First-principles data

CH2OH adsorbed on Ru(10-15) precovered with 1.2 dmpd per nm², 1.69 nm² cell, dmpd: 2,4-dimethylpentadienyl
functional: optB88-vdW//rev-vdW-DF2
remark: the same calculation in rev-vdW-DF2 missed its lab check on clean surfaces
formation energy E_f with respect to gaseous CH4, H2O and H2: 0.41 eV

CHCHCHC adsorbed on Al-terminated Ni2Al3(10-11)
functional: optB88-vdW//rev-vdW-DF2
remark: the same calculation in rev-vdW-DF2 missed its lab check
formation energy ΔEf with respect to gaseous CH4 and H2: 3.64 eV

interstitial H near the Si(001)/Si4O5N2 interface, 0.0 Å into a-Si4O5N2 from interface 1, 1 Si neighbours at q = +1, 1 Si neighbours at q = -1, EF = E_VBM(Si), vs. H2 molecules
functional: HISS
remark: one site in one model; includes a wider rearrangement of the stack; its rebonding leaves an atom further out short of a bond; not checked against measurements
formation energy (q = 0): 0.09 eV

H interstitial near the amorphous Al2O3/monolayer WSe2 interface, 0.4 Å into the monolayer WSe2 from interface 2, bonded to 1 O at charge +1, bonded to 1 Al at charge -1, Fermi level at the VBM of monolayer WSe2, against H2 molecules
functional: r2SCAN+rVV10
remark: one site in one model; includes a wider rearrangement of the stack; not converged with the cell's size; not checked against measurements
formation energy (q = -1): 1.80 eV

near-interface carbon interstitial in Al2O3/4H-SiC(0001), 3.6 Å into the 4H-SiC from interface 2, the C face, (000-1), of 4H-SiC against Al2O3, bonded to 1 C + 3 Si at charge +2, bonded to 1 C + 3 Si at charge -2, Fermi level at the VBM of 4H-SiC, against graphite
functional: r2SCAN
remark: one site in one model; not checked against measurements
formation energy (q = +2): 2.17 eV
formation energy (q = -1): 5.06 eV

SiH3SiH2 adsorbed on Mo(321) with an I precoverage of 6.3 nm⁻², surface cell area 1.11 nm²
functional: r2SCAN+rVV10//rev-vdW-DF2
remark: the same calculation in rev-vdW-DF2 missed its lab check on clean surfaces; the layer rearranges into a higher form than its reference, and a lower one may exist; an adsorbate has partly split
formation energy ΔEf with respect to gaseous SiH4 and H2: -2.01 eV

Ge vacancy near the SiO2/relaxed Si0.25Ge0.75(001) interface, 9.0 Å into Si0.25Ge0.75 from interface 2, 3 Ge/1 Si-bonded site, EF at VBM(Si0.25Ge0.75), Ge reservoir
functional: HSE06
remark: one site in one model; a nearby site is lower; a lower state of another sort isn't counted; not checked against measurements
formation energy (q = 0): 3.57 eV
formation energy (q = -1): 3.74 eV

Al(CH3)3Cl adsorbate on Rh(100)
functional: r2SCAN+rVV10//rev-vdW-DF2
remark: the same calculation in rev-vdW-DF2 missed its lab check
E_f (vs. Al(s), CH4(g), HCl(g), H2(g)): -0.66 eV

Zn-on-Al substitutional defect near the amorphous Al2O3/amorphous InGaZn4O7 heterointerface, 0.1 Å into the amorphous Al2O3 from interface 2, at a site bonded to 4 O, Fermi level at the VBM of amorphous InGaZn4O7, against hcp Zn and fcc Al
functional: HISS
remark: one site in one model; a hybrid's energy for a metal is a doubtful reference; not checked against measurements
formation energy (q = 0): 6.60 eV
formation energy (q = -1): 7.90 eV

NH2 adsorbed on Ir(111) with an Cl precoverage of 7.8 nm⁻², surface cell area 1.03 nm²
functional: optB88-vdW//rev-vdW-DF2
remark: the same calculation in rev-vdW-DF2 missed its lab check on clean surfaces; the layer rearranges into a higher form than its reference, and a lower one may exist; the search may have missed a lower arrangement of the layer
formation energy ΔEf with respect to gaseous NH3 and H2: 0.00 eV
adsorption energy relative to that on the clean surface (positive = destabilized): 0.48 eV

SiH3 adsorbed on Si-terminated IrSi(011) (axes b < a < c) precovered with 2.5 CH2CHCH2 per nm², surface cell area 1.57 nm²
functional: rev-vdW-DF2
remark: this method missed its lab check on clean surfaces
formation energy ΔEf with respect to gaseous SiH4 and H2: -1.61 eV

CHNC adsorbed on Pt(111)
functional: rev-vdW-DF2
remark: this method missed its lab check
formation energy E_f with respect to gaseous CH4, NH3 and H2: 3.62 eV